First-principles data

- Co1 Sc6 Zn5 (Cmmm, No. 65): r2SCAN log moment slope with log volume 1.10, hydrostatic bulk modulus 83.5 GPa